Computed values

monoclinic zirconium dioxide, missing O atom neighboring Sc on the Zr site (VO–ScZr), charge +2, spin 1/2, on the O site with 3 Zr at a mean 2.09 Å, about C1 symmetry, nucleus: Zr with 7 O at 2.04 to 2.28 Å, 4.66 Å from the atom with the most spin
functional: HSE06
remark: the isotropic part lacks core polarization
anisotropic component (A∥ − A_iso)/2 of the ⁹¹Zr hyperfine tensor: -1.19 MHz